First-principles data

Cs<sub>2</sub>BaPb<sub>2</sub>Te<sub>4</sub> (space group C2/m) (shear strain of +1.2% between the [001] and [010] directions) was studied in GW (G0W0@HSE06), where its calculated E<sub>g</sub>^dir equals 1.705 eV. Lu<sub>2</sub>Cr<sub>2</sub>C<sub>3</sub> (space group C2/m) (-0.8% equibiaxial strain in (100)) was studied in r2SCAN meta-GGA, where its E<sub>strain</sub> equals 1.467 meV per atom and its average in-plane normal stress (+ tensile, − compressive) equals -2.098 GPa. Ir<sub>2</sub>BiAsS<sub>2</sub> (space group P2<sub>1</sub>) was studied in PBEsol+U, where its conduction-band effective mass equals 0.57 m_e. Ta<sub>3</sub>NiGe<sub>2</sub>Si<sub>2</sub> (space group Pmm2) was studied in MACE-MPA-0 (machine-learned potential) (remark: doubtful: it relaxed to a cell whose proportions differ from the given one's by over 8%), where its volume equals 15.4 Å^3/atom.